orthorhombic Ni4MnCu3 (Fmm2) / DFT-LDA (remark: doubtful: it includes the strain energy of another functional's geometry) / energy of mixing ΔE_mix (reference states: NiCu and NiMn, both in space group Pmmn): 56.58 meV/atom